Simulation summary

GGA-PBEsol predicts that AgCdInSe3 in Cc has a total energy with respect to the Cm configuration with 71% unlike-atom pairs of -0.307 meV per atom. rSCAN predicts that SnPbGe3Si in Cc (remark: doubtful: it includes the strain energy of another functional's geometry) has a total energy with respect to the Cm configuration with 71% unlike-atom pairs of 0.278 meV per atom. HSE06 predicts that CuZnGaSe3 in Cc (remark: doubtful: it includes the strain energy of another functional's geometry) has a total energy with respect to the Cm configuration with 71% unlike-atom pairs of -1.884 meV per atom. HSE06 predicts that AgHgInTe3 in Cm (Cm order with 57% unlike pairs) (remark: doubtful: it includes the strain energy of another functional's geometry) has a total energy with respect to the Cm configuration with 71% unlike-atom pairs of 15.25 meV per atom.